## amorphous HfO2 on monolayer WSe2, O atom (bonded to 1 H at 0.99 Å and 3 Hf at 2.23 to 2.52 Å; bonded to the added H; 6.7 Å into the amorphous HfO2 from the interface) at interstitial H (charge +1; 6.7 Å into the amorphous HfO2 from the interface) in a stack
HSE06 ΔSCF on HSE06+D3(BJ) geometries results
remark: atoms' shifts narrowly missed their lab check; one small model of the interface; includes a wider rearrangement of the stack
O 1s BE shift (reference: mean peak position inside the amorphous HfO2, defect absent): 1.55 eV

## hexafluoroacetylacetone (enol) adsorbed on Ge(100)-(2×1), with one OH and one H on each dimer, and every OH on the same side of the row, molecular adsorbate, areal density 0.78 nm⁻²
HSE06-D3//r²SCAN+rVV10 results
remark: not checked against measurements; at best metastable, as a reacted form is lower in r2SCAN+rVV10
ΔE_ads (negative means binding): -0.61 eV

## fourth intermediate in the aqueous cleavage of the Si-N bond of Si(OH)-NH at a corner of the cage Si4(NH)6, whose other corners bear H (a cluster model of silicon nitride) by H3PO4, 3 further explicit waters, etchant at 1 mol/L, associative path; at this point: adduct
B3LYP-D4/C-PCM results
distance between the central Si and the leaving N: 2.143 angstrom

## SiH3 adsorbed on the N(CH3)2-precovered Si-terminated NbSi2(10-12) surface (3.9 N(CH3)2/nm²), surface cell area 1.53 nm²
optB88-vdW//rev-vdW-DF2 results
remark: the same calculation in rev-vdW-DF2 missed its lab check on clean surfaces
E_f (vs. SiH4(g), H2(g)): -0.39 eV
shift in adsorption energy vs. the clean surface (positive if weaker): 0.46 eV

## Mo(NH3)Cl5* dissociation to Mo(NH2)Cl5* and H* on the Mo/N termination of β-Mo2N(001)
RPBE//rev-vdW-DF2 results
remark: the path may rise further; only an estimate, as no saddle converged
forward activation barrier from the adsorbed reactant: 0.84 eV

## the reaction HCOOH* → HCOO* + H* on Mo(321) precovered with 1.2 C6H6 per nm², 1.67 nm² cell
harmonic transition-state theory on r²SCAN+rVV10//rev-vdW-DF2 results
remark: the same calculation in rev-vdW-DF2 missed its lab check on clean surfaces' barriers
log10(kf/s⁻¹) at 200 °C: 8.6
log10(kf/s⁻¹) at 300 °C: 9.2
log10(kf/s⁻¹) at 400 °C: 9.7
base-10 logarithm of the per-site reverse rate constant in s⁻¹ at 300 °C and unit coverages: -4.7

## c-indium sesquioxide, gallium-on-indium substitution adjacent to a nitrogen-on-oxygen substitution (GaIn–NO), charge +3, spin 1, on the In site with 6 O at a mean 2.19 Å, about C1 symmetry, nucleus: In with 6 O at 2.09 to 2.44 Å, 3.3 Å from the atom with the most spin
DD-PBE0 on HSE06 geometries results
remark: the ground state is unsure
¹¹⁵In nuclear quadrupole coupling constant: 209 MHz
net spin within the atom's Voronoi cell: 0.008 electrons

## AgCl (100) surface, reaction Ag* + THF(g) → Ag(THF)* at a top Ag atom (originally bonded to 4 Cl), 1.81 nm² surface cell
HSE06-D3(BJ)//r²SCAN+rVV10 results
remark: not checked against measurements; the whole slab distorted, so it may not be the real surface
energy change on ligand uptake: -0.62 eV

## amorphous oxide of Ga and Zn in the atomic ratio 2:1, O atom (bonded to 2 Ga and 1 Zn; 1.62 Å from the defect) at interstitial H (charge +1; as a hydroxyl; nearest metals Ga at 2.4 Å, Zn at 2.5 Å, Zn at 2.6 Å, Ga at 2.7 Å and Ga at 3.0 Å)
LAK on r²SCAN geometries results
remark: such values missed their lab check; a learned potential made the glass; includes a lasting rearrangement of the glass
¹⁷O quadrupole coupling constant (C_Q): 3.55 MHz

## aluminum-vacancy–hydrogen complex near the interface of an amorphous Al2O3 film on amorphous InGaZnO4, in the amorphous Al2O3, 1.8 Å away from interface 1
HSE results
remark: one site in one model; not checked against measurements
energy required to remove the H atom to a free neutral atom at fixed defect charge -1: 4.80 eV

## β-ZrF4(100) plus one ZrF4 formula unit, reaction Zr(tfac)3* + F* + Htfac(g) → Zr(tfac)4* + HF(g) (tfac = trifluoroacetylacetonate) at the added Zr atom (originally bonded to 6 F), 1.54 nm² surface cell
RPBE//r²SCAN+rVV10 results
remark: not checked against measurements; a state may be metastable; crowded by its periodic images
energy change on ligand uptake: 1.93 eV

## single Cl atom on NiSi(111) (Ni/Si termination) with 1.7 preadsorbed CH2CHCH2 per nm², surface cell area 1.16 nm²
rev-vdW-DF2 results
net adsorbate charge (Bader partitioning of the electron density): -0.75 e
adsorbate-induced work function change: 0.19 eV
highest-frequency harmonic mode of the adsorbate: 304 cm^-1

## NbC (niobium(IV) carbide) (Fm-3m), fluorine interstitial (F_i), alternative low-energy site, F kicks out a host C atom and occupies its site, coordinated by 6 Nb and 4 C, 0.42 Å from the nearest ideal C position, with host C displaced off-lattice
RPBE on rescaled r²SCAN geometries results
remark: not checked against measurements
energy relative to the most stable r2SCAN site (F with 6 Nb and 4 C neighbors, host C displaced off the lattice sites) excluding zero-point energy: 0.16 eV

## ZrC (zirconium(IV) carbide) (Fm-3m), nickel interstitial (Ni_i)
optB86b-vdW on r²SCAN geometries results
remark: not checked against measurements
Ni defect formation energy (reference: elemental bulk Ni): 4.38 eV

## aqueous oxidation of the Si-Si bond of SiH2-SiH2 in the ring SiH2(SiH2)4 (a cluster model of amorphous silicon) by peracetic acid, explicit solvation by 3 extra waters, 1 molar etchant, oxidation in more than one elementary step
ωB97M-V/SMD//B3LYP-D4 results
remark: this method missed its lab check
Gibbs free energy of the reactant complex relative to the separated reactants at 25 °C: 20.1 kJ mol⁻¹
ΔG(INT) vs. separated reactants (adduct, 25 °C): 95.4 kJ mol⁻¹
ΔG(TS2) vs. separated reactants (Si–O formation, Si–Si and O–O scission, H transfer, 25 °C): 105.2 kJ mol⁻¹
product-complex free energy at 25 °C, referenced to the free reactants: -471.0 kJ mol⁻¹

## Au (gold) (Fm-3m), manganese on a gold site at a coherent twin boundary (CTB) on (111)
PBEsol on r²SCAN geometries results
remark: not checked against measurements
segregation energy at the site closest to the fault plane (negative = bound): 0.026 eV
segregation energy at the lowest-energy site near the fault (negative = bound): 0.003 eV